CsCu2Se2 in Pmm2, wavelength: 633, thickness: 10 by r2SCAN, for the best-conducting or the mean polarisation → energy ħω_pl of the lowest plasma resonance (highest-conductivity or mean polarisation) 1.94 eV
Rb2C6H in R-3m, no. 166 by r2SCAN+rVV10, for the best-conducting or the mean polarisation → energy ħω_pl of the lowest plasma resonance (highest-conductivity or mean polarisation) 2.47 eV
NaBaTl7 in P-6m2, no. 187, wavelength: 633, thickness: 10 by r2SCAN, for the best-conducting or the mean polarisation (remark: above a zero of ε1 at 0.57 eV that is too damped to count) → energy ħω_pl of the lowest plasma resonance (highest-conductivity or mean polarisation) 9.77 eV
InSb2Te in R-3m, no. 166, wavelength: 532, thickness: 10 by PBE, for the best-conducting or the mean polarisation → energy ħω_pl of the lowest plasma resonance (highest-conductivity or mean polarisation) 4.87 eV
HfRuP in Pnma, no. 62 by r2SCAN, for the best-conducting or the mean polarisation (remark: above a zero of ε1 at 0.87 eV that is too damped to count) → energy ħω_pl of the lowest plasma resonance (highest-conductivity or mean polarisation) 22.13 eV
Li2MgCd in F-43m by r2SCAN, for the best-conducting or the mean polarisation → energy ħω_pl of the lowest plasma resonance (highest-conductivity or mean polarisation) 2.20 eV
SrCd2Al2 in I4/mmm, no. 139 by r2SCAN+rVV10, for the best-conducting or the mean polarisation → energy ħω_pl of the lowest plasma resonance (highest-conductivity or mean polarisation) 10.51 eV
NaMo2O6 in Fm-3m by r2SCAN, for the best-conducting or the mean polarisation → energy ħω_pl of the lowest plasma resonance (highest-conductivity or mean polarisation) 1.77 eV